Simulation summary

With HSE06, we obtain for orthorhombic MoP2 in Cmc2_1 (uniaxial strain ∥ [100]: -0.75%) a volume of 14.3 Å³ per atom.
With Stillinger-Weber (force field), we obtain for trigonal Hg6S4SeTe in P3m1 (uniaxial strain ∥ [11-20]: -2%) a volume of 26.6 Å³ per atom.